Simulation summary

- MgSnSe2 [Pnma]: HSE calculated E_gap 2.42 eV
- PbPoO3 [P2_1/c, monoclinic]: HSE calculated E_gap 2.88 eV
- V2Ni6O9 [P-31c, trigonal]: HSE calculated E_gap 2.88 eV
- GeSe [Cmcm, orthorhombic]: HSE06 with spin-orbit coupling calculated E_gap 0.00 eV [measured: GeSe (orthorhombic): band gap = 1.2 eV (approximate value)]
- FeB3 [P63/mmc]: r²SCAN calculated E_gap 0.00 eV
- Co9Ge [Cmmm, orthorhombic]: r²SCAN calculated E_gap 0.00 eV
- LiCa2IBr2ClF [P-1]: HSE calculated E_gap 5.76 eV
- Lu3Ta12NbO36 [Pm]: r²SCAN calculated E_gap 0.85 eV
- Cs2Mg4SiF14 [C2/m]: HSE calculated E_gap 9.26 eV
- Mg38GeO40 [P2/m, monoclinic]: r²SCAN calculated E_gap 5.03 eV
- forsterite (Mg2SiO4): GW (G0W0 from r2SCAN) calculated E_gap 8.44 eV [measured: band gap = 8.8 eV (forsterite, olivine, approximate)]
- M'-TaTmO4: HSE (remark: 4f levels left out) calculated E_gap 5.81 eV